At the r2SCAN level, dilute-limit Zn incorporation in tetragonal CoFe3 (space group P4/mmm) shows a heat of solution of Zn of 0.22 eV, a heat of solution of Zn at saturation of 0.25 eV and a change of volume by one atom of Zn of 2.6 Å³. According to HSEsol, MgSn2O3 (space group Pnma) has a calculated band gap of 1.49 eV.